DFT results

the reactant complex of the gas-phase protolysis Ta(CH3)3Cl2 + HCOOH → Ta(HCOO)(CH3)3Cl + HCl, singlet; ωB97X-D3(BJ); Ta-Cl distance (bond that the reaction breaks) 2.40 Å; Ta-Cl Mayer bond order (bond that the reaction breaks) 0.93; H-O distance (bond that the reaction breaks) 0.99 Å; H-O Mayer bond order (bond that the reaction breaks) 0.89; Ta-O distance (bond that the reaction forms) 2.48 Å; Ta-O Mayer bond order (bond that the reaction forms) 0.22
the reactant complex of the gas-phase protolysis Ta(CH3)3Cl2 + CH3C(O)OH → Ta(CH3C(O)O)(CH3)3Cl + HCl, singlet; ωB97X-D3(BJ); Ta-Cl distance (bond that the reaction breaks) 2.40 Å; Ta-Cl Mayer bond order (bond that the reaction breaks) 0.92; H-O distance (bond that the reaction breaks) 0.99 Å; H-O Mayer bond order (bond that the reaction breaks) 0.90; Ta-O distance (bond that the reaction forms) 2.42 Å; Ta-O Mayer bond order (bond that the reaction forms) 0.25
the gas-phase ligand exchange TaH3Cp2 + SiH2Cl2 → TaH2Cp2Cl + SiH3Cl; ωB97X-D3(BJ); Ta-Cl distance (new bond in the first product) 2.49 Å; Ta-Cl Mayer bond order (new bond in the first product) 0.84; Hirshfeld charge on the Ta in the first product 0.35 e; Si-H distance (new bond in the second product) 1.48 Å; Si-H Mayer bond order (new bond in the second product) 0.95; Hirshfeld charge on the Si in the second product 0.34 e
prereaction complex for gas-phase formation of Ta(CH3O)2(CH3)3 and HCl from Ta(CH3O)(CH3)3Cl and CH3OH by protonolysis, spin multiplicity 1; ωB97X-D3(BJ); Ta-Cl distance (bond that the reaction breaks) 2.39 Å; Ta-Cl Mayer bond order (bond that the reaction breaks) 1.01; H-O distance (bond that the reaction breaks) 0.96 Å; H-O Mayer bond order (bond that the reaction breaks) 0.94; Ta-O distance (bond that the reaction forms) 2.49 Å; Ta-O Mayer bond order (bond that the reaction forms) 0.22